Simulation summary

Calculations on cobalt atom replacing ruthenium at the Σ3 [1-10](111) symmetric tilt grain boundary in RuAl of CsCl type (area per solute atom of 0.62 nm²) with PBEsol (remark: not checked against measurements) yield an E_seg at the most stable segregation site, relative to a substitutional site in bulk RuAl (negative if bound) of -0.14 eV.